DFT results

LAK run on Sn2GeSiO6 (R3) (remark: doubtful: it includes the strain energy of another functional's geometry) finished: formation energy = -2.04 eV atom⁻¹
MACE-MPA-0 (machine-learned potential) run on InBY4Sb6 (Cm) finished: formation energy = -0.31 eV atom⁻¹
MS-B86bl run on InAgGeS4 (I-4) finished: formation energy = -0.34 eV atom⁻¹
LDA run on Zr2Ta (I4/mmm) (remark: doubtful: it includes the strain energy of another functional's geometry) finished: formation energy = 0.22 eV atom⁻¹
r²SCAN run on Ag2Mg2RbKTe4 (C222) finished: formation energy = -0.91 eV atom⁻¹
OFR2 run on AlGa2N2P (P3m1) finished: formation energy = -0.57 eV atom⁻¹
GGA-PBEsol run on HfTi2NbN4 (P3m1) finished: formation energy = -1.67 eV atom⁻¹
GGA-PBEsol run on LiNa2PSe4 (I-4) finished: formation energy = -0.74 eV atom⁻¹
r²SCAN run on Rb2MoCl4Br2 (I4/mmm) finished: formation energy = -1.64 eV atom⁻¹
GGA-PBEsol run on GaB2As2Sb (I-4m2) finished: formation energy = 0.15 eV atom⁻¹
vdW-DF3-opt2 run on In6Te3Se2S (P1) finished: formation energy = -0.40 eV atom⁻¹
HSE run on RbAsCl3F (P1) finished: formation energy = -1.53 eV atom⁻¹
SCAN+rVV10 run on YHBrI (P63mc) finished: formation energy = -1.72 eV atom⁻¹
HSE run on TiSi2C3 (P3m1) finished: formation energy = -0.21 eV atom⁻¹
GGA-PBEsol run on AlIn2BP4 (Amm2) finished: formation energy = -0.12 eV atom⁻¹
r²SCAN run on CdZnGe2P4 (I-4) finished: formation energy = -0.22 eV atom⁻¹
r²SCAN run on CdBeSe2 (P-4m2) finished: formation energy = -0.77 eV atom⁻¹
MACE-MPA-0 (machine-learned potential) run on Pb2SrBaO6 (Imm2) finished: formation energy = -1.86 eV atom⁻¹
GGA-PBEsol run on V2Cs2TeSSe4 (P1) finished: formation energy = -0.82 eV atom⁻¹
RPA@r²SCAN run on InV2 (I4/mmm) finished: formation energy = -0.02 eV atom⁻¹
r²SCAN run on Mn2As (P4/nmm) finished: formation energy = -0.31 eV atom⁻¹
HSE run on Sn2HgMgAs3P (P1) finished: formation energy = -0.23 eV atom⁻¹
GGA-PBEsol run on HfSrAs2O8 (P-3m1) finished: formation energy = -2.21 eV atom⁻¹
r²SCAN run on Pt2IrTi (P4/mmm) finished: formation energy = -0.86 eV atom⁻¹